formula & space group & case & functional & remark & result \\
\hline
ordered Sr$_{0.5}$Ca$_{0.5}$RuO$_3$ & P4/mmm, No. 123 & - & SCAN & doubtful: the run may have ended in a false, metastable or unconverged electronic or spin state & magnetic moment per atom 0.01 Bohr magnetons per atom \\
SrReTeO$_6$ & P312, No. 149 & - & PBEsol & without LO-TO splitting & highest-frequency Γ mode without LO–TO splitting 703 cm-1 \\
Ge$_3$S$_2$Te$_4$ & P3m1, No. 156 & under 3 GPa & N12-SX & - & D(E) averaged from about 0.2 eV below to about 0.2 eV above E$_F$ 0.447 states/eV per atom \\
Ge3Si2C & P3m1 & - & WC & - & D(E) averaged from about 0.4 eV below to about 0.4 eV above E$_F$ 0.134 states/eV per atom \\
BaCaTi2O6 & Pmm2 & - & MACE-MPA-0+D3(BJ) (machine-learned potential) & - & mean atomic volume 12.4 Å3/atom \\
CaCdAs & C2/m, No. 12 & fixed CaZnAs cell & PBEsol & - & θ$_D$ from the mean sound velocity 206.5 K \\
ordered Li$_{0.5}$Na$_{0.5}$BiSe$_2$ & P2/m, No. 10 & - & LDA & doubtful: it includes the strain energy of another functional's geometry & formation energy -0.71 eV atom⁻¹ \\
FeMnSe$_3$ & P2$_1$/m, No. 11 & - & LDA & doubtful: it includes the strain energy of another functional's geometry & formation energy -0.35 eV atom⁻¹ \\
LaGaN$_2$ & P3$_1$21, No. 152 & -3.6% [0001] uniaxial strain, lateral dimensions fixed & PBEsol & - & electron effective mass m* 1.17 m₀ \\
NbWGe$_2$Si$_2$ & C2/m, No. 12 & (001) biaxial strain, ε = -1.6% & PET-MAD-S 1.6 (machine-learned potential) & - & strain-induced change in total energy 9.302 meV/atom; average of the two in-plane principal stresses (tension taken as positive) -6.458 GPa \\
K$_2$NiPbO$_4$ & P2/m, No. 10 & collinear AFM, moments changing sign from one (001) plane to the next & HISS & - & calculated electronic band gap 3.13 eV \\
Sr$_3$MnN$_3$ & P6$_3$/m, No. 176 & (0001) biaxial strain, ε = +1% & r2SCAN & - & magnetic moment per atom 0.17 Bohr magnetons per atom \\